Simulation summary

Q: What does transition-state theory on optB88-vdW//r2SCAN+rVV10 give for the reaction Ru(EtCp)2 → Ru(EtCp)* + EtCp* (Ru(EtCp)2 = bis(ethylcyclopentadienyl)ruthenium) on hydroxylated (-111) surface of monoclinic HfO2 with terminal and bridging OH coverages of 2.3 and 2.3 nm⁻², respectively (1.31 nm² cell, gas at 10 Pa) (remark: r2SCAN+rVV10 missed its lab check on sticking probabilities; the product can fall back, so it assumes a further step that takes 1 s; with estimated vibrations)?
A: The log10 of the net rate per site in s⁻¹, ignoring competing reactions (150 °C) is -21.5, the log10 of the net rate per site in s⁻¹, ignoring competing reactions (250 °C) is -20.1, the log10 of the net rate per site in s⁻¹, ignoring competing reactions (350 °C) is -19.1 and the log10 of the net rate per site in s⁻¹, ignoring competing reactions (450 °C) is -18.4.